Computed values

Task: estimate the r2SCAN meta-GGA result for RhGeRuO6 [No. 102].
Answer: field gradient Vzz (Rh) -5.60 ×10²¹ V/m², field gradient's asymmetry (Rh) 0.43, field gradient Vzz (Ge) 3.90 ×10²¹ V/m², field gradient's asymmetry (Ge) 0.04, quadrupole coupling size (Ge) 18.5 MHz and highest NQR line (Ge) 3.08 MHz

Task: estimate the r2SCAN meta-GGA result for TiAl3-type TlPd3.
Answer: plasma frequency 5.75 eV, rms Fermi velocity 7.86 ×10⁵ m/s, resistivity times mean free path 11.9 ×10⁻¹⁶ Ω m², lowest plasma frequency 5.46 eV, highest plasma frequency 6.29 eV and resistivity times mean free path along best axis 9.95 ×10⁻¹⁶ Ω m²

Q: What does r2SCAN+U give for RhCoBaO6 [No. 1]?
A: The bulk modulus is 102 GPa.

Task: estimate the r2SCAN + SOC result for Sr4Ti3O10 [I4/mmm].
Answer: valence spin splitting 0.00 meV, valence spin splitting coefficient α 0.00 eV Å, conduction spin splitting 0.00 meV and conduction spin splitting coefficient α 0.00 eV Å

Q: What does r2SCAN+rVV10 give for Au3Se5 [No. 1]?
A: The states at the Fermi level is 0.070 per eV per atom.

Q: What does r2SCAN meta-GGA give for NbNi5Ga4 [P4/mmm]?
A: The states at the Fermi level is 0.54 per eV per atom.

Task: estimate the r2SCAN meta-GGA result for Sn2Mg3Sr [No. 12].
Answer: mean interband ε2 from 800 to 2500 nm 19

Task: estimate the r2SCAN+U result for Mo3Ba2O10 [No. 12].
Answer: energy above hull 90 meV/atom and density 5.88 g/cm³

Q: What does r2SCAN meta-GGA give for Ca2Sb2O2Se3 [No. 12]?
A: The electron mass (at 8° from the normal to the bc plane) is 0.17 m_e, the electron mass (along b) is 0.36 m_e and the electron mass (at 8° from c) is 2.0 m_e.

Q: What does r2SCAN meta-GGA give for Au3Pd3Mg [No. 176]?
A: The calculated band gap with spin-orbit coupling is 0.00 eV.

Task: estimate the r2SCAN+U shifted to the HSE06 gap result for CrNiSbO6 [No. 102].
Answer: calculated onset above band gap 0.10 eV, onset of direct absorption at 10 per μm 1.07 eV, direct absorption at 589 nm 29 per μm and efficiency of an ideal solar cell 0.5 μm thick by direct absorption 28.0 %

Q: What does r2SCAN meta-GGA give for GaRh4Mg2Si [No. 123]?
A: The elastic constant (C11) is 319 GPa, the elastic constant (C12) is 126 GPa, the elastic constant (C13) is 120 GPa, the elastic constant (C33) is 317 GPa, the elastic constant (C44) is 94.8 GPa and the elastic constant (C66) is 104 GPa.

Q: What does r2SCAN+rVV10 give for SnHfCuS3 [No. 51]?
A: The electrons per atom (filled shells, Cu 3d) is 9.6, the band centre from the Fermi level (filled shells, Cu 3d) is -3.53 eV, the electrons per atom (filled shells, Hf 5d) is 2.8, the electrons per atom (filled shells, Sn 5s) is 1.8, the band centre from the Fermi level (filled shells, Sn 5s) is -6.64 eV and the electrons per atom (filled shells, Sn 5p) is 1.9.

Task: estimate the r2SCAN+rVV10 result for the 119Sn Mössbauer spectrum of Tl2HgSnBr4 [C2/m].
Answer: isomer shift against CaSnO3 or SnO2 (Sn) 4.22 mm/s, quadrupole splitting (Sn) 0.29 mm/s, field gradient Vzz (Sn) 3.05 ×10²¹ V/m² and field gradient's asymmetry (Sn) 0.98

Task: estimate the r2SCAN meta-GGA result for SnIn2SrO6 [No. 148].
Answer: elastic constant (C15) 8.0 GPa

Q: What does r2SCAN meta-GGA give for Au2AgSc3 [No. 164]?
A: The unscreened plasma energy of free electrons is 4.43 eV, the least unscreened plasma energy over polarisations is 4.16 eV, the lowest plasmon is 11.68 eV, the plasmonic quality −ε1/ε2 at 633 nm is 0.46, the sunlight absorbed by an opaque piece is 42 % and the daylight through a 10 nm film is 58 %.

Task: estimate the r2SCAN+rVV10 result for Re2YbO8 [No. 164].
Answer: electron effective mass 1.30 m_e

Task: estimate the r2SCAN meta-GGA result for Zr2PdAu [Pmc21].
Answer: states at Fermi level with spin-orbit coupling 0.93 per eV per atom

Task: estimate the r2SCAN shifted to the HSE06 gap result for Au5LaS4 [No. 2].
Answer: refractive index at 589 nm (at 33° from c) 3.27, refractive index at 589 nm (at 47° from b) 3.42 and refractive index at 589 nm (at 49° from a) 4.03

Task: estimate the r2SCAN meta-GGA result for InAgBa6 [No. 139].
Answer: bulk modulus 13 GPa

Task: estimate the r2SCAN+rVV10 result for CsTlHgCl4 [P21/m].
Answer: mean Bader charge (Cs) 0.89 e, mean Bader charge (Tl) 0.74 e, mean Bader charge (Hg) 0.83 e and mean Bader charge (Cl) -0.61 e

Q: What does r2SCAN meta-GGA give for Co7Hf4Ge6 [No. 229]?
A: The states at Fermi level with spin-orbit coupling is 0.38 per eV per atom.

Task: estimate the HSE06 hybrid DFT result for Al2Cu3Se6 [No. 122].
Answer: calculated band gap 0.0 eV

Task: estimate the r2SCAN meta-GGA result for Pb2K2RbF7 [No. 12].
Answer: volume 21 Å³/atom